DFT results

amorphous InGaZnO4 (cooled at 270 K/ps), O atom (bonded to 3 In; 2.83 Å from the defect) at an O vacancy (charge +2; the missing O was bonded to 3 In and 1 Ga; nearest metals In at 2.2 Å, In at 2.3 Å, Ga at 2.3 Å, In at 2.7 Å and In at 3.4 Å); HSE06 on r2SCAN geometries (remark: such values missed their lab check; a learned potential made the glass; the structure isn't a minimum in HSE06); quadrupole coupling C_Q of ¹⁷O: 4.04 MHz
the reaction Al(CH3)3* + MoOF4* → Al(CH3)3F* + MoOF3* on Mo(110); harmonic transition-state theory on optB88-vdW//rev-vdW-DF2 (remark: the same calculation in rev-vdW-DF2 missed its lab check on barriers; the barrier may be too low, as DFT didn't follow the whole path); log10 of the forward rate constant in s⁻¹ (200 °C, per site at unit coverages): 10.4; log10 of the forward rate constant in s⁻¹ (300 °C, per site at unit coverages): 10.9; log10 of the forward rate constant in s⁻¹ (400 °C, per site at unit coverages): 11.3; log10 of the backward rate constant in s⁻¹ (300 °C, per site at unit coverages): 5.7
rhombohedral YOF [R-3m], Mo_Y; HSE06 hybrid DFT (remark: less sure for a partly filled d or f shell; the host's gap may be too narrow); transition level above valence band (0/-1): 4.83 eV; transition level below conduction band (0/-1): 1.80 eV; transition level above valence band (-1/-2): 5.47 eV; transition level below conduction band (-1/-2): 1.16 eV
amorphous InGaZnO_x (In/Ga/Zn molar ratio 1/3/2), Ga atom (with a share of the trapped electrons; neighbours O at 1.85, 1.89 and 1.92 Å; nearest metal Ga at 2.51 Å; 1.54 Å from the defect) at an O vacancy (charge 0; the missing O was bonded to 1 In and 2 Ga; nearest metals Ga at 1.5 Å, Ga at 1.6 Å, In at 2.7 Å, Zn at 3.3 Å and In at 3.5 Å); LAK on r2SCAN geometries (remark: such values missed their lab check; a learned potential made the glass); quadrupole coupling C_Q of ⁷¹Ga: 23.7 MHz; field-gradient asymmetry η: 0.81
gaseous IrO4, name: iridium tetroxide; binary-encounter-Bethe (BEB) theory on Hartree-Fock orbitals with an ωB97M-V threshold (remark: not checked against measurements; its ionization threshold is unsure; Hartree-Fock's electronic state may differ from DFT's); peak total electron-impact ionization cross section: 8.59 Å²; electron energy at the peak of the ionization cross section: 105 eV
amorphous Ga-Zn-O with Ga:Zn = 2:1, Ga atom (neighbours O at 1.84, 1.85, 1.89, 1.95 and 2.28 Å; nearest metal Ga at 2.90 Å; 2.37 Å from the defect) at interstitial H (charge +1; as a hydroxyl; nearest metals Ga at 2.4 Å, Zn at 2.5 Å, Zn at 2.5 Å, Ga at 2.7 Å and Ga at 2.8 Å); r2SCAN meta-GGA (remark: such values missed their lab check; a learned potential made the glass; the sign means little, as η is near 1); quadrupole coupling C_Q of ⁷¹Ga: -16.8 MHz; field-gradient asymmetry η: 0.95
aqueous cleavage of the In-O bond of In(OH)2(H2O)-OSn(OH)3 (a cluster model of an oxide of In, Ga, Zn or Sn, such as IGZO or ITO) by F⁻, 3 further explicit waters, etchant at 1 mol/L, a path on which the metal first binds the new group; ωB97M-V/SMD//B3LYP-D4 (remark: this method missed its lab check; the change with temperature is unreliable; the metal has fewer neighbors than in many solids, so may react far more easily than its film; the metal may hold too few waters; ωB97M-V's barriers on metals are below measured ones; forms with a further bridge, which can be much lower, were left out); Gibbs energy barrier at 80 °C (largest rise from the reactants or any minimum reached first): 34.5 kJ/mol; log10 of the Eyring rate per bond in s⁻¹ (80 °C, 1 mol/L of etchant): 7.8
α-cristobalite SiO₂(101) at a single-silanol coverage of 4.9 groups/nm², etch step (*O)3SiF + HCOOH(g) → (*O)2SiF(OCHO) + *OH (HCOOH breaking the Si-O back bond), 1.63 nm² cell; transition-state theory on RPBE//r2SCAN+rVV10 (remark: r2SCAN+rVV10 missed its lab check on barriers); log10 of the rate of crossing the barrier in s⁻¹ (from the gas at 1 Torr, per free site, 25 °C): -25.1; log10 of the rate of crossing the barrier in s⁻¹ (from the gas at 1 Torr, per free site, 250 °C): -13.8; log10 of the rate of crossing the barrier in s⁻¹ (from the gas at 1 Torr, per free site, 600 °C): -7.6; log10 of the rate constant of crossing the barrier in s⁻¹ (from the adsorbed state, 25 °C): -15.8
ferroelectric orthorhombic HfO₂, Wᵢ; DD-RSH-CAM (remark: a lower state may be missing; this method missed its lab check on levels); zero phonon line (electron capture at charge +4): 3.85 eV; relaxation energy (electron capture at charge +4): 1.02 eV; mean phonon energy (electron capture at charge +4): 77 meV; lower bound on the Huang Rhys factor (electron capture at charge +4): 13.1; classical barrier to nonradiative capture (electron capture at charge +4): 1.98 eV; emission peak if radiative (electron capture at charge +4): 2.84 eV
silver–iodine neutral-atom pair in isolation, lowest electronic state found, spin-unrestricted; scalar-relativistic PBE0 (remark: unlike r2SCAN's); net number of unpaired spins (0.7 Å apart): 2
amorphous In-Ga-Zn oxide (In:Ga:Zn = 5:1:3), Zn atom (bonded to 5 O; 3.77 Å from the defect) at an O vacancy holding one H (charge +1; as H on metal; the missing O was bonded to 3 In and 1 Zn; nearest metals Zn at 1.6 Å, In at 2.1 Å, In at 2.6 Å, Zn at 3.0 Å and In at 3.0 Å); HSE06 on r2SCAN geometries (remark: such values missed their lab check; a learned potential made the glass); quadrupole coupling C_Q of ⁶⁷Zn: 17.1 MHz
clean Ru(0001), trichloro(cyclopentadienyl)hafnium adsorbed on a full inhibitor layer of butanethiol (bound by BuSH → C4H9S* + ½ H2; 5.7 per nm²), less one molecule per cell,, 1.57 nm² cell; r2SCAN+rVV10; shortest distance from the molecule's Cl to an inhibitor's H: 2.88 Å; height of the precursor's Hf above the undisturbed layer's top heavy atom: 1.3 Å; net Bader charge of the adsorbed molecule: 0.00 e
cyclo[CCH₂CH₂CHCH(O)CH₂CH₂CH]* + O* → cyclo[CCCH₂CH₂CH(O)CHCH₂CH₂]* + OH* on Ir(211); rev-vdW-DF2 (remark: not checked against measurements); reaction energy (each species adsorbed separately): -0.30 eV
reaction Ti(N(CH3)2)2(C2H5)Cl* + H* → Ti(N(CH3)2)2Cl* + C2H6* on Al-terminated γ-TiAl(110); harmonic transition-state theory on rev-vdW-DF2 (remark: this method missed its lab check on barriers); log10 of the forward rate constant in s⁻¹ (200 °C, per site at unit coverages): 1.8; log10 of the forward rate constant in s⁻¹ (300 °C, per site at unit coverages): 4.0; log10 of the forward rate constant in s⁻¹ (400 °C, per site at unit coverages): 5.5; log10 of the backward rate constant in s⁻¹ (300 °C, per site at unit coverages): -1.4
aqueous-phase oxidation of the germanium–hydrogen bond of Ge(GeH₃)₂F-H, a cluster representing germanium, by peroxyacetic acid, 3 further explicit waters, etchant at 1 mol/L, an alternative to the lowest path found, one-step oxidation; LC-ωPBE-D3(BJ)/SMD//B3LYP-D4 (remark: this method missed its lab check; ωB97M-V's barriers for Ge and SiGe are far above those from measured etch rates); Gibbs energy barrier at 25 °C (largest rise from the reactants or any minimum reached first): 149.7 kJ/mol
zinc-blende GeSi, Co_Ge, ordered model, charge -1, no free-carrier scattering, 1e20 defects/cm³; r2SCAN + T-matrix and Boltzmann transport (remark: this method missed its lab check on dopants that give free carriers; rough, as its electronic state depends on the k-points; the real, disordered material conducts heat much less well; rough, as its distortion may be an artifact of one k-point); mean phonon-defect scattering rate from the force-constant change alone (0.5 THz): 0.15 ns⁻¹; mean phonon-defect scattering rate from the force-constant change alone (1 THz): 3.4 ns⁻¹; mean phonon-defect scattering rate from the force-constant change alone (1.5 THz): 38 ns⁻¹; mean phonon-defect scattering rate from the force-constant change alone (2 THz): 200 ns⁻¹; mean phonon-defect scattering rate from the force-constant change alone (3 THz): 64 ns⁻¹; mean phonon-defect scattering rate from the force-constant change alone (4 THz): 61 ns⁻¹